| crystal | symmetry | case | functional | relative contribution of acoustic modes to the resistivity of holes, to the nearest 5% [%] | valence-band DOS mass m*_DOS based on HSE06 band energies [m_e] |
|---|---|---|---|---|---|
| hexagonal ZrI2 | P63/mmc, No. 194 | carriers: holes | PBEsol, with HSE06's band energies | 20 | 0.74 |
| tetragonal BeZnTe2 | I-42d, No. 122 | carriers: holes | PBEsol, with HSE06's band energies | 10 | 0.66 |